compound & case & theory & remark & result \\
\hline
bare Rh(111) & Cl atom (bonded to W, and to 2 Rh of the surface; one of 2 alike) of intact adsorbed WCl6, coverage 1.01 per nm² & r2SCAN+rVV10 & at best metastable, as a reacted form is lower & bond distance R(Cl–W) 2.57 angstrom; distance from Cl to the nearest surface Rh atom 2.35 angstrom; maximum Cl–Rh bond distance to the substrate 2.41 angstrom; height relative to the topmost heavy atom of the surface before adsorption 2.0 angstrom \\
(2×2)-O/Ru(0001) (0.25 ML, hcp hollow) & Cl atom (bonded to W, and to Ru of the surface; one of 2 alike) of intact adsorbed WCl5, adsorption density 0.99 nm⁻² & r2SCAN+rVV10 & - & bond distance R(Cl–W) 2.43 angstrom; adsorbate–surface Cl–Ru bond length 2.46 angstrom; height relative to the topmost heavy atom of the surface before adsorption 1.3 angstrom \\